DFT results

C on O's site near the interface of amorphous SiO₂ on amorphous InGaZnO₄ (model 2), 3.7 Å into the amorphous InGaZnO4 from interface 1
functional: HISS
remark: one site in one model; one charge is only metastable; the glass itself may hold the carrier; includes a wider rearrangement of the stack; an unsure charge correction; the same calculation in HSE06 missed its lab check
Fermi level above the amorphous InGaZnO₄ VBM at which charge states +6 and +4 have equal formation energy: 3.96 eV